Calculated properties

| Formula | Space group | Method | Remark | Magnetic moment [μB/atom] |
|---|---|---|---|---|
| Zn5Ru4Sc3 | P-3m1 | r2SCAN meta-GGA | the magnetic order is undecided | 0.0 |
| In2CoY | Imma | r2SCAN meta-GGA | the magnetic order is undecided | 0.0 |
| Ru2VB | Fm-3m | r2SCAN meta-GGA | - | 0.0 |
| WOI2 | P-1 | HSE06+D3 | - | 0.0 |
| Sn4Ba3Ge2 | Pnma | r2SCAN meta-GGA | - | 0.0 |
| Ba2PF | Cmcm | r2SCAN meta-GGA | - | 0.0 |
| Sn2VO3(BO3) | P21 | r²SCAN+rVV10 | - | 0.0 |
| Si2CO6 | I41/amd | r2SCAN meta-GGA | - | 0.0 |
| UPaLiO6 | Pbcn | HSE06 hybrid DFT | - | 0.0 |
| Mo3N4 | Pmma | r2SCAN meta-GGA | - | 0.0 |
| Sc2NiO4 | P-1 | r²SCAN+U | - | 0.0 |
| Sr2GeTcO6 | Fm-3m | r2SCAN meta-GGA | - | 0.0 |
| Sn3Al2N4 | P3m1 | r²SCAN+rVV10 | - | 0.0 |
| Pd4Ni2Sc | P21/m | r2SCAN meta-GGA | the magnetic order is undecided | 0.2 |
| GeIrO3 | Pmma | r2SCAN meta-GGA | the magnetic order is undecided | 0.0 |
| CuSiO3 | Cmc21 | r²SCAN+U | the magnetic order is undecided | 0.0 |